{"formula": "Na₆CoF₈", "sg": "Fm-3m", "xc": "HSE06 (on a learned potential's structures, which DFT didn't relax again where its forces were small, with any size correction from that potential's own relaxations, and in HSE06's lattice)", "F vacancy migration barrier along the lowest-energy path (HSE06) [eV]": 0.918}
{"formula": "SrPdF4", "sg": "I4/mcm", "case": "ion: F, by: vacancy, directions: 1", "xc": "HSE06 (on a learned potential's structures, which DFT didn't relax again where its forces were small, with any size correction from that potential's own relaxations, and in HSE06's lattice)", "F vacancy migration barrier along the lowest-energy path (HSE06) [eV]": 0.312}
{"formula": "SrCrF₄", "sg": "I4/mcm", "xc": "HSE06 (on a learned potential's structures, which DFT didn't relax again where its forces were small, with any size correction from that potential's own relaxations, and in HSE06's lattice)", "remark": "here with no correction for the supercell's size", "F vacancy migration barrier along the lowest-energy path (HSE06) [eV]": 0.209}